{"formula": "(11-20)-oriented CsTlTe surface", "sg": "#156", "case": "9.9 Å film", "xc": "DFT-LDA", "ionisation energy [eV]": 3.81}
{"formula": "(11-20)-oriented BeZn₃S₂Se₂ surface", "sg": "#160", "case": "3.8 Å film", "xc": "DFT (r2SCAN)", "ionisation energy [eV]": 6.37}